Simulation summary

Calculations on cyclo[CH(CH(CH3)2)CH2CH2CH(CH3)CH2CH2] adsorbed on Ru(10-11) with detailed balance with unit sticking on r²SCAN+rVV10//rev-vdW-DF2 (remark: the same calculation in rev-vdW-DF2 missed its lab check on binding energies) yield a log10 of the desorption rate constant in s⁻¹ (200 °C) of 0.2, a log10 of the desorption rate constant in s⁻¹ (300 °C) of 3.2 and a log10 of the desorption rate constant in s⁻¹ (400 °C) of 5.2. With detailed balance with unit sticking on r²SCAN+rVV10//rev-vdW-DF2, we obtain for surface-bound Si(CH₃)₃(OC(CH₃)(CHC(CH₃)(O))) on Mo(110) (remark: the same calculation in rev-vdW-DF2 missed its lab check on binding energies) a log10 of the desorption rate constant in s⁻¹ (200 °C) of -18.9, a log10 of the desorption rate constant in s⁻¹ (300 °C) of -11.9 and a log10 of the desorption rate constant in s⁻¹ (400 °C) of -7.0. Calculations on MoOI₂(ads) on Si-terminated MoSi₂(112), tetragonal phase with detailed balance with unit sticking on r²SCAN+rVV10//rev-vdW-DF2 (remark: the same calculation in rev-vdW-DF2 missed its lab check on binding energies; some starts fell apart, so it may be short-lived) yield a log10 of the desorption rate constant in s⁻¹ (200 °C) of -31.2, a log10 of the desorption rate constant in s⁻¹ (300 °C) of -22.4 and a log10 of the desorption rate constant in s⁻¹ (400 °C) of -16.3.